crystal & symmetry & system & functional & work function Φ [eV] \\
\hline
RuRh$_2$NiAl$_4$ intermetallic & P4mm & (110) surface plane, slab thickness = 8.4 Å & r2SCAN+rVV10 & 4.9 \\
V$_5$Al$_3$ intermetallic & I-4m2 & (100) surface plane, slab thickness = 9.2 Å & WC & 4.1 \\